rev-vdW-DF2 run on the reaction SiClI* → SiCl* + I* on Ni/Si-terminated NiSi(010) (axes b < a < c) finished: stretched Si-I bond length in the TS geometry (bond breaking) = 2.97 angstrom, transition-state imaginary-mode wavenumber with immobile slab atoms, sign dropped = 153 cm⁻¹, q_ads(TS), net Bader charge = -0.29 e, ZPVE correction to the forward barrier height = -0.02 eV